Simulation summary

La₂Al₂SiGeO₁₀ in C2 was studied in SevenNet-l3i5+D3(BJ) (machine-learned potential) (remark: doubtful: the cell and its end members may not have kept one structure), where its ΔH_mix relative to LaAlGeO₅ (C2/c) and LaAlSiO₅ (C2/c) equals 3.806 meV per atom.